DFT results

According to transition-state theory with Eckart tunneling on PBE0-D3(BJ)//ωB97X-D3(BJ), the gas-phase ligand exchange SiH2(CH3)2 + BH3 → SiH3CH3 + BH2CH3 (remark: not checked against measurements) has a log10 of the rate constant in cm³ molecule⁻¹ s⁻¹ (100 °C, high-pressure limit) of -18.5, a log10 of the rate constant in cm³ molecule⁻¹ s⁻¹ (200 °C, high-pressure limit) of -17.4, a log10 of the rate constant in cm³ molecule⁻¹ s⁻¹ (300 °C, high-pressure limit) of -16.7 and a log10 of the rate constant in cm³ molecule⁻¹ s⁻¹ (400 °C, high-pressure limit) of -16.2.
According to rev-vdW-DF2, CH2N(CH2)CH2CH2N(ads) → CH2N(CH)CH2CH2N(ads) + H(ads) on CoSi2(110) with mixed Co/Si termination (remark: not checked against measurements) has a reaction energy (each species adsorbed separately) of 0.12 eV.